Calculated properties

When ZnRh₂Ti [Fm-3m] is calculated with PBEsol, the average volume per atom is 13.6 Å^3/atom.
When ScAl2N3 [Imm2] is calculated with PET-OMAD-S (machine-learned potential), the average volume per atom is 11.6 Å^3/atom.